Simulation summary

PBEsol predicts that the P_{Sn} defect in scrutinyite-type SnO2 (sublattice concentration 1/8) has a substitution energy of 1.22 eV.

vdW-DF2 gives the Bi_{S} defect in Rb2Pt3S4 (space group Fmmm) (sublattice concentration 1/16) (remark: doubtful: it includes the strain energy of another functional's geometry) a substitution energy of 2.12 eV.

PET-OMat-S (machine-learned potential) predicts that the Al_{Ge} defect (site 2 of 3) in Y2AgNi3Ge4 (space group C222) (sublattice concentration 1/12) has a substitution energy of -0.23 eV.

r2SCAN predicts that the Al_{Si} defect in La2Ru2GeSi (space group P4mm) (sublattice concentration 1/4) has a substitution energy of 0.94 eV.

HSE06 gives Cl substituting for Te (next to 4 Cd) in Cd3Hg2Te5 (space group Cm) (1 in 15) (remark: doubtful: it includes the strain energy of another functional's geometry) a substitution energy of 0.45 eV.

r2SCAN predicts that the Sr_{La} defect (6-fold site) in La3Al2 (space group P4/mbm) (sublattice concentration 1/18) has a substitution energy of 0.55 eV.

optB88-vdW predicts that Pb substituting for In in InSnSb (space group P3m1) (1 in 9) (remark: doubtful: it includes the strain energy of another functional's geometry) has a substitution energy of 0.28 eV.

PBEsol predicts that Bi substituting for As (8-fold site) in NbAs2 (space group C2/m) (1 in 24) has a substitution energy of 1.48 eV.

HSE06 gives the C_{B} defect in hR24-WB3 (sublattice concentration 1/24) (remark: doubtful: it includes the strain energy of another functional's geometry) a substitution energy of 1.58 eV.

LAK predicts that the Ag_{Zn} defect in Mg2ZnO3 (space group P-3m1) (sublattice concentration 1/4) (remark: doubtful: it includes the strain energy of another functional's geometry) has a substitution energy of 4.00 eV.

PBEsol+D3(BJ) predicts that Tl substituting for Sn in Cs2SrSn2S4 (space group C2/m) (1 in 6) (remark: doubtful: it includes the strain energy of another functional's geometry) has a substitution energy of 0.65 eV.

r2SCAN+SOC gives the W_{Ti} defect (site 2 of 2) in Ti4SnC2P (space group P-6m2) (sublattice concentration 1/16) (remark: doubtful: it includes the strain energy of another functional's geometry) a substitution energy of 1.65 eV.